With r2SCAN, we obtain for Y₃FeO₆ (yttrium iron oxide) (R3) a formation energy of -3.23 eV/atom.

With r2SCAN+rVV10, we obtain for KGdPdO3 (C2/m) a formation energy of -2.21 eV/atom.

With r2SCAN, we obtain for BaCdAu₂(CN)₆ (Imm2) a formation energy of 0.05 eV/atom.

Calculations on the La-U-Bi compound La₂UBi₃ (C2/m) with PBE yield a formation energy of -0.66 eV/atom.

With r2SCAN, we obtain for the Sc-Ru-Cu-Zn compound ScRu₂Cu₃Zn₄ (P4/mmm) a formation energy of -0.13 eV/atom.

Calculations on CsBCl₄ (P4₂/nmc) with r2SCAN+rVV10 yield a formation energy of -1.65 eV/atom. Measurements on CsBCl4 (phase not stated) find a formation enthalpy of -225 kcal/mol.

Calculations on Na₂PdH₄ (sodium palladium hydride) (P4/mmm) with HSE06 yield a formation energy of -0.32 eV/atom.

With r2SCAN+rVV10, we obtain for Cs₂MnAt₄ (I4̄2m) a formation energy of -1.14 eV/atom.